First-principles data

the reaction Si2Cl6* → SiCl2SiCl3* + Cl* on Si-terminated CoSi2(111) precovered with 8.1 Cl per nm², 1.12 nm² cell / optB88-vdW//rev-vdW-DF2 (remark: the same calculation in rev-vdW-DF2 missed its lab check on clean surfaces' barriers; the surface itself rearranges; the saddle has no imaginary mode on a rigid slab; the layer rearranges into a higher form than its reference, and a lower one may exist; the saddle is mainly another motion than the bond's breaking) / activation barrier from the adsorbed reactant 3.71 eV
4H-silicon carbide, Os substitutional on Si (OsSi), 4H polytype, charge -1, spin 1/2, on the hexagonal site of Si, about Cs symmetry, nucleus: C with 3 Si at 1.83 to 1.84 Å and 1 Os at 2.06 Å, 2.06 Å from the atom with the most spin / r²SCAN on HSE06 geometries (remark: in a test radical the isotropic part was over 25% off the all-electron value) / isotropic ¹³C hyperfine coupling a 11.3 MHz / axial ¹³C hyperfine coupling b (A∥ = a + 2b) 5.77 MHz
amorphous Al2O3 with 7.2 OH per nm², Mo atom (in a molecule with no bond to the surface; bonded to 12 C) of intact adsorbed Mo(C6H6)2, coverage 0.90 per nm² / r²SCAN+rVV10 (remark: one small patch, and a learned potential made the glass; the surface is metastable, as it has a lower form) / shortest bond length Mo-C 2.26 Å / longest bond length Mo-C 2.30 Å / height above the adsorbate-free surface's top heavy atom 1.8 Å
trigonal Pt2Al3 [P-3m1, No. 164], C at a vacancy of Pt near Pt on Al's site, replacing one 2d Al atom / RPBE + defect scattering theory (remark: not checked against measurements; less reliable, as a host atom has left its site) / residual resistivity in the dilute limit (averaged over directions) 57.4 μΩ cm per at.%
Si(100)-(2×1):Br with one Br per dimer Si atom, one impact of a neutral 25 eV He atom, incident along the normal, aimed at a point 0.1 Å from the highest Si atom, on a line that passes 0.77 Å from Br 2.1 Å above the top and 0.10 Å from Si at the top, slab at 0 K, at the moment of the greatest force on the projectile / RPBE on r²SCAN geometries (remark: not checked against measurements; one trajectory, not a mean) / potential energy (relative to the slab at rest and the projectile far away) 14.25 eV
clean platinum (111) surface, ordered monolayer of the amine C12H27N (R-NH2 → RNH2*, R = dodecyl), 3.75 molecules per nm², 1 per cell / BEEF-vdW on rev-vdW-DF2 geometries (remark: not checked against measurements) / reaction energy per molecule (from the uncoated surface and the gas, negative if favourable) -1.42 eV / work function of the uncoated surface 5.92 eV
cleavage of hydrogen from surface-bound CH3CCHC, with CH2CCHC and H both staying adsorbed, on Ni2Al3(10-11) terminated by aluminum / harmonic transition-state theory on optB88-vdW//rev-vdW-DF2 (remark: the same calculation in rev-vdW-DF2 missed its lab check on barriers) / log10 of the forward rate constant in s⁻¹ (200 °C) 2.6 / log10 of the forward rate constant in s⁻¹ (300 °C) 4.3 / log10 of the forward rate constant in s⁻¹ (400 °C) 5.5 / log10 of the backward rate constant in s⁻¹ (300 °C, per site at unit coverages) 5.1
clean InP(110) surface, reaction Ga(C2H5)3(g) → Ga(C2H5)2* + C2H5* (dissociative adsorption; Ga(C2H5)2 goes to the P atom and C2H5 to the In atom) at two bonded surface atoms (bare In and bare P), 1.47 nm² cell / r²SCAN+rVV10 (remark: this method missed its lab check on barriers; a higher saddle may lie on the way) / activation barrier (from the adsorbed state) 0.41 eV / transition-state energy (relative to the separated reactants) -1.15 eV / reverse barrier 0.37 eV
amorphous Ga2O3 (a-Ga2O3), O atom (bonded to 3 Ga; 2.77 Å from the defect) at interstitial H (charge +1; as a hydroxyl; nearest metals Ga at 2.3 Å, Ga at 2.6 Å, Ga at 2.7 Å, Ga at 2.7 Å and Ga at 2.9 Å) / DFT (r2SCAN) (remark: not checked against measurements; a learned potential made the glass; without the cell's charged background, about 0.2 eV higher per unit of positive charge; with the core hole its sign may differ) / initial-state O 1s binding-energy shift (relative to its element's mean in the defect-free film) -0.07 eV / initial-state O 1s binding-energy shift (relative to the same atom without the defect) 0.04 eV
3C-gallium phosphide, P vacancy defect complexed with a Mg substitutional on Ga (VP–MgGa), charge -2, atom: Ga with 3 P at 2.43 to 2.52 Å and 1 Mg at 2.87 Å, 2.0 Å from the defect / DFT (r2SCAN) / Bader charge of Ga (ground state) 0.15 e / change in the Bader charge of Ga (from the perfect crystal) -0.65 e
gaseous PH2(hmds)⁺, doublet, cation of: (bis(trimethylsilyl)amino)phosphine / ωB97X-D3(BJ) / zero-point energy 6.809 eV
wurtzite gallium nitride [P6_3mc, No. 186], Pb substitutional on Ga (PbGa), charge -1, atom: Ga with 4 N at 1.89 to 1.97 Å, 3.3 Å from the defect / DFT (r2SCAN) / Bader charge of Ga (ground state) 1.61 e / change in the Bader charge of Ga (from the perfect crystal) 0.00 e
tetragonal iridium oxide [P4_2/mnm, No. 136], Re diffusion via vacancies, on Ir's site, paired with a vacancy of Ir, rich limits set by the pure elements or spontaneous vacancies, ignoring other compounds / optB86b-vdW on r²SCAN geometries (remark: the same calculation in r2SCAN missed its lab check; a lower path may be missing; diffusion in real samples may be far faster) / activation energy of diffusion with equilibrium vacancies (Ir-rich) 6.89 eV / activation energy of diffusion with equilibrium vacancies (O-rich) 4.05 eV
Cl-covered In0.5Ga0.5As(110) at a coverage of 8.2 Cl atoms/nm², starting from the clean surface, 1.46 nm² cell / r²SCAN+rVV10 (remark: a rebuilt layer, which a real surface needn't reach; from a provisional projection; the alloy is an ordered stand-in) / mean ICOHP of the intact back bonds to As before the modification (lifted surface In bonded to 3 Cl of the added atoms) -4.68 eV / mean ICOHP of the intact back bonds to As after the modification (lifted surface In bonded to 3 Cl of the added atoms) -4.73 eV
a-In-Zn-O (cation ratio In:Zn = 1:2), In atom (with a share of the trapped electrons; neighbours O at 2.08, 2.14 and 2.24 Å; nearest metal Zn at 2.46 Å; 3.08 Å from the defect) at an O vacancy holding one H (charge -1; as H on metal; the missing O was bonded to 3 Zn; nearest metals Zn at 1.7 Å, Zn at 1.7 Å, Zn at 2.8 Å, Zn at 3.1 Å and In at 3.1 Å) / DFT (r2SCAN) (remark: not checked against measurements; a learned potential made the glass; it may ionize in a larger cell; metals trap two of the electrons, and in HSE06 such forms are almost never as stable as charge +1; includes a lasting rearrangement of the glass; without the cell's charged background, about 0.2 eV higher per unit of positive charge; with the core hole its sign may differ) / initial-state In 1s binding-energy shift (relative to its element's mean in the defect-free film) -0.16 eV / initial-state In 1s binding-energy shift (relative to the same atom without the defect) -0.16 eV
Al(CH3)3 adsorbed on Al-terminated γ-TiAl(110) precovered with 3.7 CH3CH(CH3)O per nm², 1.37 nm² cell / RPBE//rev-vdW-DF2 (remark: the same calculation in rev-vdW-DF2 missed its lab check on clean surfaces; an adsorbed state may be short-lived; it may split as it lands; the search may have missed a lower arrangement of the layer) / adsorption energy (negative if bound) 0.18 eV
c-boron nitride, H interstitial complexed with a Mg substitutional on B (H_i–Mg_B), in its lowest form at each charge / hybrid DFT (HSE06) (remark: not checked against measurements) / relaxation volume (charge +1, Fermi level at the valence band top) 12.2 Å³ / relaxation volume (charge +1, Fermi level at the conduction band bottom) 12.7 Å³ / slope of the formation energy with tensile biaxial strain in the (001) plane (charge +1, Fermi level at the valence band top, minimum over orientations) -502 meV/% / slope of the formation energy with tensile biaxial strain in the (001) plane (charge +1, Fermi level at the valence band top, maximum over orientations) -469 meV/% / slope of the formation energy with tensile strain under uniaxial stress along [110] (charge +1, Fermi level at the valence band top, minimum over orientations) -281 meV/% / slope of the formation energy with tensile strain under uniaxial stress along [110] (charge +1, Fermi level at the valence band top, maximum over orientations) -226 meV/%
(Ga, V) co-doped rutile TiO2 with 1 Ga and 1 V on Ti sites in 16 formula units, lowest arrangement found, stress-free, space group Cm, the ideal rutile cell's axes a ≤ b, single domain at 0 K and fixed strain / DFT-PBEsol (remark: the same calculation in r2SCAN+rVV10 missed its lab check; the cell is polar, so this may be a frozen ferroelectric's response; undoped rutile TiO2 comes out much too soft) / permittivity between fields of ±1 MV/cm (along c) 217 / polarization induced by 1 MV/cm (along c, in the stiffer sense) 17.63 μC/cm² / energy density stored at 1 MV/cm (along c, in the stiffer sense) 8.34 J/cm³ / polarization induced by 1 MV/cm (along c, in the softer sense) 20.70 μC/cm² / energy density stored at 1 MV/cm (along c, in the softer sense) 8.17 J/cm³
beta-silicon nitride, Ge substitutional on Si complexed with a C substitutional on Si (GeSi–CSi), net spin 0 μB at charge 0 and 1 μB at charge -1, in a metastable form at charge 0 / hybrid DFT (HSE06) (remark: from an extrapolated curve; such barriers missed their lab check, and real ones can be far lower) / classical capture barrier from the configuration-coordinate curves (electron capture at charge 0) 0.05 eV / Marcus capture barrier (electron capture at charge 0) 0.00 eV / Marcus capture barrier (hole capture at charge -1) 0.72 eV
reaction Mo(Cp)* → Mo(cyclo[CCHCHCHCH])* + H* on Mo/Si-terminated tetragonal MoSi2(110) / r²SCAN+rVV10//rev-vdW-DF2 (remark: the same calculation in rev-vdW-DF2 missed its lab check) / activation barrier from the adsorbed reactant 0.84 eV
the reaction Rh(C2H4)2(acac)* → Rh(C2H4)(acac)* + C2H4* on Rh(111) precovered with 7.6 CO per nm², 1.57 nm² cell, acac: acetylacetonate / rev-vdW-DF2 (remark: this method missed its lab check on clean surfaces' barriers; the barrier may be far too high, as the path may not begin at the reactant's lowest pose; a lower path may have been missed; any barrier to entering the layer is left out; no saddle was found on the path) / energy of the proposed path's top relative to the gas-phase reactant -1.02 eV
amorphous InGaZnO4 quenched at 270 K/ps, H atom (neighbours Ga at 1.53 Å (which has 3 O); nearest O at 2.58 and 2.63 Å) at an O vacancy with one H 4.6 Å away (charge +1; as H on metal; the missing O was bonded to 1 In and 3 Zn; the metals nearest to the vacant site are Zn at 1.9 Å, Zn at 2.3 Å, In at 2.6 Å, Zn at 2.9 Å and Ga at 3.2 Å) / HSE06 on r²SCAN geometries (remark: such values missed their lab check, which had only other elements; a learned potential made the glass; includes a lasting rearrangement of the glass) / quadrupole coupling C_Q of ²H 0.090 MHz / field-gradient asymmetry η 0.01
Ge(001)-(2×1) surface terminated with chlorine except at the reaction site, band of the symmetric Si-H stretch of SiH3 bonded to Ge (one mode per cell) at the reacting site after the step SiH4(g) → SiH3* + H* (at the two atoms of one dimer (bare Ge and bare Ge)), 2.6 nm² cell / rev-vdW-DF2 (remark: the product may have lower forms) / mean length of the stretching bonds 1.491 Å
substitutional yttrium on an titanium site in a-TiB2, mean over sites / DFT (r2SCAN) (remark: a learned potential made the glass) / Bader charge of Y 1.52 e / Bader volume of Y 12.8 Å³ / magnetic moment of Y 0 μB / distance from Y to its nearest atom 2.42 Å